First-principles data

Formula & Symmetry & Theory & Result \\
\hline
CsPO$_{2}$Cl$_{2}$ & Pnma & r2SCAN shifted to the HSE06 gap & RI at 589 nm (along a) 1.68; refractive index along the b axis at 589 nm 1.62; n (E ∥ c, λ = 589 nm) 1.66 \\
Ba$_{3}$Si$_{2}$ & P4$_{3}$2$_{1}$2 & r2SCAN shifted to the HSE06 gap & ordinary refractive index at 589 nm 4.08; n (E ∥ c, λ = 589 nm) 3.53 \\
NaLi$_{2}$Tl$_{3}$Br$_{6}$ & C2/m & r2SCAN+rVV10 shifted to the HSE06 gap & refractive index for 589 nm light polarised at an angle of 52° to the a-axis 2.09; refractive index along the b axis at 589 nm 2.10; n at 589 nm along the indicatrix axis 34° from the crystallographic c axis 2.22 \\
NaLiMnCl$_{4}$ & Imma & r2SCAN+U shifted to the HSE06 gap & RI at 589 nm (along a) 1.68; refractive index along the b axis at 589 nm 1.70; n (E ∥ c, λ = 589 nm) 1.70 \\